First-principles data

With GGA-PBEsol, we obtain for InGaPSb (No. 6) an energy of mixing from In2PSb and Ga2PSb in the R3m structure of 17.90 meV/atom.